Computed values

[r2SCAN+rVV10] Ba2GaBi5 (#107): plasma energy = 3.48 eV, RMS Fermi velocity = 5.83 ×10⁵ m/s, ρλ = 27.6 ×10⁻¹⁶ Ω m², smallest principal plasma frequency = 1.03 eV, ħω_p (max) = 4.19 eV, product of bulk resistivity and mean free path (ρ0λ) along the optimal axis = 19.3 ×10⁻¹⁶ Ω m²
[DFT-r2SCAN] HfPd2Zn (#123): plasma energy = 4.97 eV, RMS Fermi velocity = 5.29 ×10⁵ m/s, ρλ = 11.1 ×10⁻¹⁶ Ω m², smallest principal plasma frequency = 4.29 eV, ħω_p (max) = 5.28 eV, product of bulk resistivity and mean free path (ρ0λ) along the optimal axis = 10.9 ×10⁻¹⁶ Ω m²
[DFT-r2SCAN] Nb2V3Rh (#194): plasma energy = 3.04 eV, RMS Fermi velocity = 2.45 ×10⁵ m/s, ρλ = 14.3 ×10⁻¹⁶ Ω m², smallest principal plasma frequency = 2.47 eV, ħω_p (max) = 3.94 eV, product of bulk resistivity and mean free path (ρ0λ) along the optimal axis = 8.77 ×10⁻¹⁶ Ω m²
[DFT-r2SCAN] VMoP2 (#26): plasma energy = 1.77 eV, RMS Fermi velocity = 1.90 ×10⁵ m/s, ρλ = 31.7 ×10⁻¹⁶ Ω m², smallest principal plasma frequency = 1.42 eV, ħω_p (max) = 2.15 eV, product of bulk resistivity and mean free path (ρ0λ) along the optimal axis = 22.9 ×10⁻¹⁶ Ω m²
[DFT-r2SCAN] LaEuH5 (#109): plasma energy = 1.06 eV, RMS Fermi velocity = 1.19 ×10⁵ m/s, ρλ = 82.0 ×10⁻¹⁶ Ω m², smallest principal plasma frequency = 0.97 eV, ħω_p (max) = 1.11 eV, product of bulk resistivity and mean free path (ρ0λ) along the optimal axis = 76.6 ×10⁻¹⁶ Ω m²
[DFT-r2SCAN] Sc8GeAs5 (#82): plasma energy = 1.70 eV, RMS Fermi velocity = 1.84 ×10⁵ m/s, ρλ = 35.3 ×10⁻¹⁶ Ω m², smallest principal plasma frequency = 1.69 eV, ħω_p (max) = 1.73 eV, product of bulk resistivity and mean free path (ρ0λ) along the optimal axis = 34.9 ×10⁻¹⁶ Ω m²
[DFT-r2SCAN] La5Ge2Sb (I4/mcm): plasma energy = 1.57 eV, RMS Fermi velocity = 1.94 ×10⁵ m/s, ρλ = 42.9 ×10⁻¹⁶ Ω m², smallest principal plasma frequency = 1.39 eV, ħω_p (max) = 1.65 eV, product of bulk resistivity and mean free path (ρ0λ) along the optimal axis = 39.2 ×10⁻¹⁶ Ω m²
[DFT-r2SCAN] AmPt (#63): plasma energy = 3.31 eV, RMS Fermi velocity = 2.76 ×10⁵ m/s, ρλ = 18.4 ×10⁻¹⁶ Ω m², smallest principal plasma frequency = 3.06 eV, ħω_p (max) = 3.67 eV, product of bulk resistivity and mean free path (ρ0λ) along the optimal axis = 14.7 ×10⁻¹⁶ Ω m²